DFT results

monoclinic Na2O3Pd in C2/m | HSE | theoretical Eg: 2.75 eV
monoclinic PtS3SeSn in Cm, uniaxial strain ∥ [001]: +1% | DD-PBE0 | theoretical Eg: 1.10 eV